Crystal & Space group & Theory & Remark & Structural energy difference relative to the P4/mmm form [meV atom⁻¹] \\
\hline
rhombohedral NaBiTi$_2$O$_6$ & R3, rhombohedral & r²SCAN & - & -50.23 \\
tetragonal Ba$_2$ZrTiO$_6$ & P4mm, tetragonal & GGA-PBEsol & doubtful: the cell may not be fully relaxed & 0.12 \\